DFT results

According to rev-vdW-DF2, Ta(CH3CH(CH2)CH3)Cl4 adsorbed on Al-terminated Al3Ta(110) has a shortest bond from adsorbate Ta to surface Ta of 3.02 Å, a shortest bond from adsorbate Ta to surface Al of 3.11 Å, a shortest bond from adsorbate Cl to surface Al of 2.32 Å, a Ta-C bond length within the adsorbate of 2.31 Å, a longest C-C bond length within the adsorbate of 1.54 Å and a longest Ta-Cl bond length within the adsorbate of 2.52 Å.